The (100) facet of intermetallic TaMo$_{3}$ (C2/m, monoclinic) (4.7 Å thick film) was studied in DFT-PBEsol, where its surface energy per unit area equals 3.67 J/m².